DFT results

When tavorite LiMn(PO4)(OH) is calculated with r²SCAN+U, the electron m* at 20° relative to [111] is 1.2 m0 and the electron effective mass at 14° from the c axis is 1.6 m0.
We ran r²SCAN on TiWMnFe (F-43m) and found that its absorption cross section per particle volume (C_abs/V) for a small sphere immersed in water, 400 to 700 nm is 8.3 μm²/μm³ and its absorption cross section per particle volume (C_abs/V) for a small sphere immersed in water, 700 to 1350 nm is 3.2 μm²/μm³.
We ran r²SCAN+U on MgInMoO4 (Imma) and found that its bulk elastic modulus is 152 GPa.
We ran r²SCAN on LaRu2SnP (P4/nmm) and found that its avg. Bader vol. (La) is 20.3 Å³, its avg. Bader vol. (Ru) is 18.9 Å³, its avg. Bader vol. (Sn) is 19.9 Å³ and its avg. Bader vol. (P) is 15.9 Å³.
We ran r²SCAN+rVV10 on KLaTe4 (P4/nbm) and found that its electron band mass is 0.53 m0.
When SrAg4Ge2 (Cmmm) is calculated with r²SCAN, the avg. Bader vol. (Sr) is 19.0 Å³, the avg. Bader vol. (Ag) is 19.9 Å³ and the avg. Bader vol. (Ge) is 22.0 Å³.
When LaHfPt2Al (I-4m2) is calculated with r²SCAN, the reflectivity at 450 nm is 42 %, the reflectivity at 550 nm is 50 %, the reflectivity at 633 nm is 54 % and the reflectivity at 650 nm is 58 %.
We ran r²SCAN on GaAlP2 (R3m) and found that its avg. Bader vol. (Ga) is 14.8 Å³, its avg. Bader vol. (Al) is 6.3 Å³ and its avg. Bader vol. (P) is 30.3 Å³.